Simulation summary

formula, symmetry, theory, remark, result
Zr4CuAs, P4/mcc, r²SCAN, -, Bader partial charge averaged over Zr sites 0.75 e; Bader partial charge averaged over Cu sites -1.50 e; Bader partial charge averaged over As sites -1.49 e
Tb2Au2Sn, P4/mbm, HSE06, 4f levels left out, calculated bandgap 0.00 eV